We ran DFT (r2SCAN) on Pd<sub>5</sub>AgTe (P4/mmm) and found that its enthalpy of formation is -0.19 eV/atom. We ran r2SCAN+rVV10 on GaAlSbAs (R3m) and found that its net magnetic moment μ is 0.00 Bohr magnetons per atom. When Ta<sub>2</sub>Nb<sub>5</sub>W<sub>5</sub> (C2/m) is calculated with r2SCAN, for the best-conducting or the mean polarisation (remark: above a zero of ε1 at 2.34 eV that is too damped to count), the lowest plasmon energy for the most conductive or the average polarisation is 14.53 eV. When Li8TiO6 (P63cm) is calculated with DFT (r2SCAN), the shear modulus of elasticity is 53 GPa and the Young's modulus is 129 GPa.